Calculated properties

formula, space group, system, functional, remark, formation energy [eV]
Sn4Bi2P, "R-3m, rhombohedral", "neutral native Sn interstitial, 28-atom cell, from the pure elements", DFT (LDA), doubtful: it includes the strain energy of another functional's geometry, 0.45
LaPSe, "Pnma, orthorhombic", "neutral vacancy on the La sublattice, 24-atom cell, from the pure elements", DFT-PBEsol, -, 6.94
W3Mo3RuIr, "R3, rhombohedral", "neutral antisite Ru on the Ir sublattice, 32-atom cell, from the pure elements", DFT (LDA), doubtful: it includes the strain energy of another functional's geometry, 0.57
TaPt2S3Se3, P3m1, "neutral Pt vacancy (site 2 of 2), 36-atom cell, from the pure elements", HSE06+D3(BJ), doubtful: it includes the strain energy of another functional's geometry, 3.96
Sr2CoZnO2Se2, "Cm, monoclinic", "neutral vacancy on the Se sublattice (next to 3 Co), 32-atom cell, from the pure elements", DFT-HSE06, doubtful: it includes the strain energy of another functional's geometry, 4.69
Cs3MnH5, "I4/mcm, tetragonal", "neutral native H interstitial, 36-atom cell, from the pure elements", DFT-PBEsol, -, -0.15
Ga2NAs, "Pm, monoclinic", "neutral vacancy on the Ga sublattice (site 3 of 6), 24-atom cell, from the pure elements", DFT-r2SCAN, -, 2.04
Fe5Ge, "P-3m1, trigonal", "neutral vacancy on the Ge sublattice, 36-atom cell, Fe-rich", SOGGA, doubtful: it includes the strain energy of another functional's geometry, 3.04
YNbAsO, "P4/nmm, tetragonal", "neutral vacancy on the Nb sublattice, 32-atom cell, from the pure elements", AM05, doubtful: it includes the strain energy of another functional's geometry, 1.74
Ge9Si5, "Cm, monoclinic", "neutral vacancy on the Ge sublattice (site 3 of 9), 42-atom cell, Si-rich", vdW-DF3-opt2, doubtful: it includes the strain energy of another functional's geometry, 2.81
NbWMo14, "P4/mmm, tetragonal", "neutral vacancy on the Mo sublattice (site 4 of 5), 32-atom cell, from the pure elements", DFT-HSE06, doubtful: it includes the strain energy of another functional's geometry, 4.16
Sc2ZnSnN4, "Pm, monoclinic", "neutral vacancy on the Sn sublattice, 32-atom cell, from the pure elements", r2SCAN+D3(BJ), doubtful: it includes the strain energy of another functional's geometry, 7.28
Sn3Sb4, P-43m, "neutral Sb-on-Sn antisite, 28-atom cell, Sb-rich", DFT-r2SCAN, doubtful: it includes the strain energy of another functional's geometry, 0.59
Rb2KAs, "P63/mmc, hexagonal", "neutral interstitial F atom, 32-atom cell, from the pure elements", r2SCAN+SOC, doubtful: it includes the strain energy of another functional's geometry, -4.83
CoNi2, "Immm, orthorhombic", "neutral vacancy on the Ni sublattice, 27-atom cell, Ni-rich", DFT-r2SCAN, -, 1.67
NaAlP2S6, "Fdd2, orthorhombic", "neutral vacancy on the Al sublattice, 40-atom cell, from the pure elements", DFT-PBEsol, -, 5.50